Calculated properties

- wurtzite GaN, boron-fluorine pair (BGa–FN), charge +1, spin 1/2, about C1 symmetry, nucleus: Ga with 3 N at 1.91 to 1.92 Å and 1 F at 1.97 Å, 3.33 Å from the atom with the most spin: HSE06 (remark: this charge is never the stable one; the isotropic part lacks core polarization) ⁶⁹Ga isotropic hyperfine coupling 90.5 MHz, b(⁶⁹Ga) (axial hf term, A∥ = a + 2b) 9.64 MHz